First-principles data

According to DFT-PBEsol, In3Ga2P4As [Imm2] (ε_biax = -1.5% in the (001) plane) has a V/N of 23.3 A^3/atom.
According to DFT-HSE06, silver(I) hexafluoroantimonate (AgSbF6) [R-3] (P = 6 GPa) has a calculated band gap of 3.89 eV.
At the DFT-PBEsol level, Ge4S2SeTe [R3m] (remark: doubtful: the cell's symmetry or starting geometry may have kept it from a lower structure) shows a V/N of 21.2 A^3/atom.
According to DFT-HSE06, CuZrSe2 [P-3m1] has a N(E) within ~0.2 eV of E_F of 0.335 states/eV per atom and an average Fermi velocity of 6.418 10⁵ m/s.
According to DFT-PBEsol, RbCl2 [I4/mmm] (remark: without LO-TO splitting) has a highest Γ-point phonon frequency of 359 cm-1.
At the DFT-HSE06 level, Y2Co2RhGe [C2/m] shows a calculated band gap of 0.00 eV.
According to r2SCAN+SOC, K2YbCl4 [I4/mmm] (remark: doubtful: it includes the strain energy of another functional's geometry) has a ΔH_f of -2.36 eV atom⁻¹.
According to DFT (LDA), Ga2PSb [Cm] has a ΔH_f of -0.22 eV atom⁻¹.
According to DFT-r2SCAN, In4BiSb3 [P-43m] has a κ_l,avg (300 K) of 7.344 W/m·K and an average lattice thermal conductivity of the isotopically pure crystal at 300 K of 7.357 W/m·K.
According to revM11, Cd2Mg2STe3 [P3m1] has a calculated band gap of 6.09 eV.
At the DFT-r2SCAN level, Be4Si3CN8 [C2] (-1.2% uniaxial strain along [001]) shows a static k value of 8.5.
At the DFT-PBEsol level, SrCuAg [P-6m2] shows an elastic constant C33 of 49.97 GPa, an elastic constant C44 of 24.52 GPa, an unscreened plasma energy averaged over polarisation directions of 5.188 eV, an in-plane Drude plasma frequency of 5.607 eV, a c-axis Drude plasma frequency of 4.226 eV and a product of resistivity and electron mean free path, averaged over directions of 15.28 10⁻¹⁶ Ω m².